DFT results

HSE06 hybrid DFT predicts that SrBa2S3 in P-3m1, no. 164 has a computed bandgap of 3.2 eV.
HSE06 hybrid DFT gives orthorhombic potassium metaniobate (+1.2% biaxial strain in the (001) plane) a computed bandgap of 3.4 eV.
HSE06 hybrid DFT predicts that Sr2Au in I4/mmm has a computed bandgap of 0.0 eV.
optB88-vdW gives Al2GaIn2N5 in I-4m2, no. 119 a computed bandgap of 1.2 eV.
Experiment gives ZnSe0.5Te0.5 (alloy, F-43m) a band gap of 2.3 eV. PBE0 predicts that ordered ZnSe0.5Te0.5 in P3m1, no. 156 has a computed bandgap of 2.1 eV.
HISS+SOC gives rubidium hexachloroplumbate(IV) in P-3m1, no. 164 (on the lattice of Cs2PbCl6) a computed bandgap of 3.4 eV.
HISS predicts that Nb3CN2 in Amm2 has a computed bandgap of 0.0 eV.
DFT (PBEsol) gives SrMg4S5 in C2/m a computed bandgap of 3.0 eV.